Computed values

According to r²SCAN+rVV10, La5Bi4Te (Immm, orthorhombic) has a bulk elastic modulus of 55 GPa.
According to r²SCAN+rVV10, SrCaTi2O6 (Cmcm, orthorhombic) has a bulk elastic modulus of 192 GPa.
According to r2SCAN, Mn3Co4Ge (I4/mmm) has a bulk elastic modulus of 206 GPa.
According to r2SCAN, Mg4HgS5 (R3m, rhombohedral) has a bulk elastic modulus of 59 GPa.
According to r2SCAN, Ba2YMn3O7 (Pmmm, orthorhombic) has a bulk elastic modulus of 130 GPa.
At the r2SCAN level, TiSnSb (Fddd, orthorhombic) shows a bulk elastic modulus of 91 GPa.
At the r2SCAN level, lithium scandate (I41/amd, tetragonal) shows a bulk elastic modulus of 131 GPa.
According to r2SCAN, Mn13Fe3 (Amm2) has a bulk elastic modulus of 89 GPa.